First-principles data

ordered Mo$_{0.5}$W$_{0.5}$N(11-20) surface in P-6m2, 5.7 Å thick film; GGA-PBEsol; work function 4.48 eV